| Formula | Space group | Theory | Average Mg-site bond length (4 nearest neighbors) [Å] |
|---|---|---|---|
| monoclinic Ba2Mg4Si3GeO14 | Pm | r²SCAN | 1.960 |
| C2MgN2Se2 | P21/c | r2SCAN+D3(BJ) | 2.371 |
| monoclinic MgCd2SSe2 | Cm | HSE | 2.544 |
| monoclinic MgHgZn2S3Se | Cm | HSE | 2.472 |
| monoclinic Cd3Mg3TeS3Se2 | Cm | r²SCAN | 2.575 |